formula; space group; theory; modulus of rigidity [GPa]; Young's modulus (Y) [GPa]
sodium tantalum oxide NaTaO3; #161; r²SCAN+rVV10; 76; 195
MnAlAsO6; P312; r²SCAN+U; 139; 347
Hf6BC5; #12; r²SCAN; 169; 407
Li2AlB2; R-3m; r²SCAN+rVV10; 37; 92
terbium scandium selenide TbScSe2; #166; r²SCAN; 39; 101
ZnGaSbTe; #160; r²SCAN+rVV10; 30; 76
Ga3AsS3; #186; r²SCAN+rVV10; 33; 82
AgAlTeSe; #24; r²SCAN+rVV10; 16; 44
CsTiO(NO3)3; #4; r²SCAN; 4; 9
Th4CHS; #74; r²SCAN; 35; 92
ScGaS3; Cc; r²SCAN; 14; 36
Hf2NH; P-3m1; GGA-PBEsol; 144; 352
Cs2WO4; Pnma; r²SCAN; 6; 17
In4Ga4GeSiTe8; #81; r²SCAN+rVV10; 20; 51
zinc tungsten oxide Zn2W3O8; #198; r²SCAN+U; 59; 158
lutetium magnesium sulfide LuMg2S3; #164; r²SCAN+rVV10; 57; 141